Calculated properties

[r²SCAN+rVV10] P21/c monoclinic phase of Hf0.5Zr0.5O2 with Sm dopants at 6.25% of cation sites and charge-neutralizing O vacancies at 1.56% of sites, stress-free, one quasi-random Hf15Zr15Sm2O63 cell: Z*(Sm), mean = 4.01 e, Z*(Hf), mean = 5.14 e, Z*(Zr), mean = 5.23 e, Z*(O), mean = -2.60 e